WC gives Ni3CoB4 (Pm) a density of states within about 0.2 eV of the Fermi energy of 0.535 states/eV per atom.
PW91 predicts that Pb2TiNbO6 (P4/mmm) has a density of states within about 0.2 eV of the Fermi energy of 0.258 states/eV per atom.